Computed values

formula  case  method  remark  isotropic ²⁷Al hyperfine coupling a [MHz]  axial ²⁷Al hyperfine coupling b (A∥ = a + 2b) [MHz]
AlN  complex of a vacancy on the aluminum sublattice and silicon substituting for aluminum, charge +1, spin 3/2, about C1 symmetry, nucleus: Al with 4 N at 1.86 to 1.92 Å, 4.6 Å from the atom with the most spin  r2SCAN on HSE06 geometries  the ground state is unsure; the isotropic part lacks core polarization  -9.80  0.26
theta-Al2O3  complex of hydrogen in an interstitial position and silicon substituting for aluminum, charge +1, spin 1/2, on the Al site with 4 O at a mean 1.77 Å, about C1 symmetry, nucleus: Al with 6 O at 1.86 to 1.99 Å, 4.0 Å from the atom with the most spin  r2SCAN on HSE06 geometries  this charge is never the stable one; the isotropic part lacks core polarization  20.6  1.62